Calculated properties

## reaction MoCp(CO)* → Mo(Cp)* + CO* on Mo(110)
harmonic transition-state theory on optB88-vdW//rev-vdW-DF2 results
remark: the same calculation in rev-vdW-DF2 missed its lab check on barriers
log10 of the backward rate constant in site⁻¹ s⁻¹ at 300 °C and unit coverages: 9.3

## the reaction MoCl2* → MoCl* + Cl* on Si-terminated hexagonal MoSi2(10-11)
harmonic transition-state theory on optB88-vdW//rev-vdW-DF2 results
remark: the same calculation in rev-vdW-DF2 missed its lab check on barriers; the barrier may be too low, as DFT didn't follow the whole path; the barrier may be far too high, as the path may not begin at the reactant's lowest pose; the path may not begin at the reactant's pose
log10 of the backward rate constant in site⁻¹ s⁻¹ at 300 °C and unit coverages: 6.0